First-principles data

We ran HSE on Ti-site Mg in orthorhombic TiNi2Cu (space group Pmmn) (1 out of 8) and found that its energy of substitution is 1.2 eV.
We ran GGA-PBEsol on Ge-site Al in cubic V7Ge (space group Pm-3) (1 out of 4) and found that its energy of substitution is 1.0 eV.